Computed values

VCoPtPd (I-4m2), (100) surface, 9.3 Å film by DFT-PBEsol (remark: doubtful) → density of states within about 0.2 eV of the Fermi energy 1.123 states/eV per atom, electron spin polarization in an energy window around E$_{F}$ -51.38 %, maximum atom-resolved spin moment 1.590 μ_B
La3AuGa3Ge2 (P31m) by DFT (r2SCAN) → density of states within about 0.4 eV of the Fermi energy 0.454 states/eV per atom
monoclinic MgHg$_{3}$O$_{2}$S$_{2}$ (C2) by DFT (r2SCAN) → B$_{0}$ 73 GPa
monoclinic Ti$_{2}$PtS$_{4}$Se$_{2}$ (Cm) by MS-PBEl (remark: doubtful: it includes the strain energy of another functional's geometry) → heat of formation -0.89 eV per atom